DFT results

SrAl2O(BO3)2 in No. 167 / r2SCAN / dE_g/dP: 34.2 meV/GPa / calculated volumetric deformation potential of the energy gap: -3.51 eV / calculated logarithmic volume derivative of the minimum direct bandgap: -3.51 eV / hydrostatic bulk modulus: 103 GPa